First-principles data

We ran RPBE on Si at the Ir Σ11 (113) symmetric tilt GB with [11̄0] tilt axis (fcc) (one impurity atom per 0.86 nm²) (remark: only its sign in r2SCAN was checked against measurements) and found that its ΔW_sep per solute atom (Rice-Wang), solute at the most stable site of either fracture surface, negative for embrittlement is -1.19 eV.
We ran r2SCAN+rVV10 on pseudomorphic Re on Ag(100) (3 monolayers) and found that its Φ is 4.94 eV, its minimum interatomic distance between the first monolayer and substrate Ag is 2.89 Å, its net Bader charge per atom of the first layer is 0.08 e, its abs(μ_spin) per atom (Hirshfeld, top layer) is 0.00 μB and its d-band center of the top layer relative to the Fermi level is -0.75 eV.
When the reaction O-[C3H9Si]* + Hf(NMe2)4 → O-Hf(NMe2)3* + [C3H9Si]NMe2 (Hf(NMe2)4 = tetrakis(dimethylamido)hafnium) at a full inhibitor layer of (dimethylamino)trimethylsilane (bound by SiMe3(NMe2) + H* → SiC3H9* + C2H7N; 2.5 per nm²), less one molecule per cell, on amorphous RuO₂ film on Ru(0001) bearing 3.8 OH/nm² (model of the native oxide on Ru) (lateral cell area: 1.57 nm²) is calculated with r2SCAN+rVV10 (remark: not checked against measurements; its electronic state is in doubt; one patch of a glass that a learned potential made; other bonds change too), the energy of the separated products relative to the separated reactants is -1.18 eV.
When BH₃* dissociation to BH₂* + H* on Cl/Rh(111) with 4.0 Cl atoms/nm² (simulation cell of 1.01 nm² in the surface plane) is calculated with optB88-vdW//rev-vdW-DF2 (remark: the same calculation in rev-vdW-DF2 missed its lab check on clean surfaces' barriers; any barrier to entering the layer is left out), the transition-state energy referenced to the vapour-phase reactant is -2.04 eV.